First-principles data

Ir(111)-(2×2) with 0.25 ML of O in fcc sites, Si atom (bonded to 3 H and N) of intact adsorbed SiH3(NMe2), areal coverage of 0.98 per square nanometer; r2SCAN+rVV10 (remark: at best metastable, as a reacted form is lower); shortest bond length Si-H: 1.47 Å; longest bond length Si-H: 1.49 Å; bond length Si-N: 1.82 Å; height above the adsorbate-free surface's top heavy atom: 2.0 Å
β-Si<sub>3</sub>N<sub>4</sub> (0001) surface without adsorbates, Si atom (bonded to 3 H and N) of intact adsorbed SiH3(NiPr2), areal coverage of 0.67 per square nanometer; r2SCAN+rVV10 (remark: the surface is metastable, as it has a lower form; at best metastable, as a reacted form is lower); shortest bond length Si-H: 1.47 Å; longest bond length Si-H: 1.58 Å; bond length Si-N: 1.70 Å; height above the adsorbate-free surface's top heavy atom: 2.3 Å
non-crystalline Al<sub>2</sub>O<sub>3</sub> carrying 7.2 OH per nm² of surface, Si atom (in SiH3; bonded to 3 H, and to O of the surface) of the adsorbed product of the step O-H* + SiH3(NiPr2) → O-SiH3* + HNiPr2, areal coverage of 0.90 per square nanometer; r2SCAN+rVV10 (remark: one small patch, and a learned potential made the glass; the surface is metastable, as it has a lower form; the product may have lower forms); shortest bond length Si-H: 1.48 Å; longest bond length Si-H: 1.50 Å; bond length Si-O (to the surface): 1.61 Å; height above the adsorbate-free surface's top heavy atom: 0.2 Å
clean (100)-oriented TiN surface, Si atom (in C4H12NSi; bonded to 2 H and N, and to N of the surface) of the adsorbed product of the step SiH2(NEt2)2 → SiH2(NEt2)* + NEt2*, areal coverage of 0.86 per square nanometer; r2SCAN+rVV10 (remark: the program warned about the relaxation's electronic state; the product may have lower forms); shortest bond length Si-H: 1.49 Å; longest bond length Si-H: 1.53 Å; bond length Si-N: 1.75 Å; bond length Si-N (to the surface): 1.70 Å; height above the adsorbate-free surface's top heavy atom: 1.8 Å